According to RPBE on rescaled r2SCAN geometries, one additional B atom incorporated in an amorphous Ta36Si14N50 matrix (averaged over supercells, no ZPE correction) (remark: not checked against measurements; the glass itself settled at a site, which makes this unsure; the glass itself settled at a saddle, which makes this unsure; a most stable site has a host atom moved to another place, and a lower one may have been missed; for H in metallic glasses such barriers are mostly above the measured ones; a learned potential made the glass) has an activation energy of diffusion of 2.55 eV. According to r2SCAN+rVV10, a wurtzite Al0.86B0.14N(0001) capacitor with Ru(0001) electrodes under short-circuit boundary conditions (thickness: 8 cation planes, alloy ordering: zigzag chains of the minority cation, electrodes: hcp Ru strained to the film, domain state: single) (remark: this method missed its lab check; an interface reacted; includes any change in the interface's bonding) has a change in the electron barrier on polarization switching (pointing away from the electrode minus toward it) of -0.65 eV and an effective screening length of -0.020 Å. According to harmonic transition-state theory on r2SCAN+rVV10//rev-vdW-DF2, the reaction Ru(Me-amd)2(CO)2* → Ru(Me-amd)(CO)2* + Me-amd* on Al-terminated RuAl(100) precovered with 13.6 H per nm² (1.61 nm² cell, Me-amd: N,N'-dimethylacetamidinate) (remark: the same calculation in rev-vdW-DF2 missed its lab check on clean surfaces' barriers; the barrier may be far too high, as the path may not begin at the reactant's lowest pose; any barrier to entering the layer is left out; DFT didn't follow the whole path; may be too fast, as any rise to the separated fragments isn't counted) has a log10 of the reaction probability per collision from the gas (300 °C, if the layer doesn't block it) of 0.0. According to r2SCAN ΔSCF on r2SCAN+rVV10 geometries, an O atom (in C7H12NOZr; bonded to H and Zr) of the adsorbed product of the step O-Zr(C5H5)(NMe2)2* + H2O → O-Zr(C5H5)(NMe2)(OH)* + HNMe2 (earlier: ZrCp(NMe2)3 binds at O-H and loses NMe2 as HNMe2) on amorphous InGaZnO4 bearing 6.9 OH groups per square nanometer (surface concentration Γ = 0.86 nm⁻²) (remark: not checked against measurements; one small patch, and a learned potential made the glass; the surface is metastable, as it has a lower form; the product may have lower forms) has a core-level O 1s binding-energy shift (relative to O bonded to 2 H in gaseous H2O) of -4.20 eV, an initial-state part of the O 1s shift (relative to O bonded to 2 H in gaseous H2O) of -1.00 eV and a final-state (screening) part of the O 1s shift (relative to O bonded to 2 H in gaseous H2O) of -3.20 eV. At the binary-encounter-Bethe (BEB) theory on G0W0 levels//ωB97X-D3(BJ) level, gaseous GaFBr (name: bromofluorogallium) (remark: not checked against measurements) shows an electron-impact ionization rate coefficient (Maxwellian electrons, kT = 2 eV) of 2.2e-16 m³/s, an electron-impact ionization rate coefficient (Maxwellian electrons, kT = 3 eV) of 1.8e-15 m³/s, an electron-impact ionization rate coefficient (Maxwellian electrons, kT = 5 eV) of 1.2e-14 m³/s and an electron-impact ionization rate coefficient (Maxwellian electrons, kT = 10 eV) of 5.8e-14 m³/s. At the rev-vdW-DF2 level, an ordered monolayer of the alcohol C4H10O (R-OH → RO* + ½ H2, R = butyl) on adsorbate-free Rh(111) surface (coverage 5.36 molecules nm⁻², 1 per surface cell) (remark: this kind of calculation missed its lab check; such changes were mostly too negative) shows a change in work function on coating of -1.64 eV. At the HSE06 on r2SCAN geometries level, an O atom (bonded to 2 Ga and 1 Zn; 3.93 Å from the defect) at an O vacancy (charge +2; the missing O was bonded to 1 Ga and 2 Zn; nearest metals Zn at 2.3 Å, Zn at 2.4 Å, Ga at 2.5 Å, Zn at 2.9 Å and Ga at 3.0 Å) in a-In–Ga–Zn–O with cation ratio In:Ga:Zn = 1:3:6 (remark: such values missed their lab check; a learned potential made the glass) shows a quadrupole coupling C_Q of ¹⁷O of 4.82 MHz. According to LAK on r2SCAN geometries, an In atom (bonded to 5 O at 2.07 to 2.24 Å) in a-In–Ga–Zn–O with cation ratio In:Ga:Zn = 5:1:6 (quenched structure 6, no defects) (remark: such values missed their lab check, which had only other elements; a learned potential made the glass) has a quadrupole coupling C_Q of ¹¹⁵In of -150 MHz.